Calculated properties

wurtzite ZnS (P63mc), Zr substituting for Zn, 1 in 18
functional: DFT-PBEsol
substitution energy: 1.18 eV

Mg2PdBi (P4/mmm, #123), substitutional Li impurity at the Mg site (Li_Mg), site fraction 1/16
functional: SevenNet-0 (machine-learned potential)
substitution energy: 0.05 eV

IrGe4 (P3121), Cd substituting for Ge (site 2 of 3), 1 in 24
functional: hybrid DFT (HSE06)
substitution energy: 0.98 eV

La5NS4 (C2/m, #12), substitutional Zr impurity at the La site (Zr_La) (site 2 of 3), site fraction 1/15
functional: DFT (r2SCAN)
substitution energy: 1.08 eV